Computed values

LiCo4Be2B (space group I4/mmm, No. 139)
functional: r²SCAN
largest local moment: 1.22 μB
magnetisation μ0M: 0.75 T
modulus of the electron spin polarization P(EF): 45 %
ferromagnetic stabilization energy relative to the lowest competing magnetic order: 25 meV per magnetic atom

Rb2Na3TlSe4 (space group P42/mcm, No. 132)
functional: HSE06
calculated band gap: 1.8 eV